Calculated properties

## Hg4ZnSe5 [R3m], (11-20) surface, 8.7 Å film
revTPSS results
ionization potential: 5.5 eV

## ordered HgS0.5Se0.5(11-20) surface [P3m1, no. 156], 4.3 Å thick layer
RPBE results
ionization potential: 5.3 eV

## YScN2, film, in (110) orientation,, thickness ≈ 10 Å, indexed as {100} in the underlying cubic cell, Al substituted for the outermost Y
GGA-PBE results
ionization potential: 4.6 eV

## HfSiC2 [R3m], (11-20) surface, 8.3 Å film
RPBE results
ionization potential: 3.6 eV